First-principles data

## Cu3Au-type InLa3
r2SCAN+D3(BJ) results
formation energy: -0.40 eV/atom

## Sc2PCl [Fmmm]
AM05 results
remark: doubtful: it includes the strain energy of another functional's geometry
formation energy: -1.14 eV/atom

## niobium dioxide [#141]
PBE results
formation energy: -2.57 eV/atom
measured: NbO2 (I41/a): formation enthalpy -796.6 kJ/mol (298 K)

## AgLiS2 [#58]
PBEsol results
formation energy: -0.43 eV/atom